Calculations on CH3CH2C(O)CHCHCHCH on Mo(110) with rev-vdW-DF2 yield a net Bader charge on the adsorbate of -2.05 e, a work function change on adsorption (one adsorbate per 1.12 nm²) of -0.77 eV and a highest harmonic wavenumber of the adsorbate of 3036 cm-1.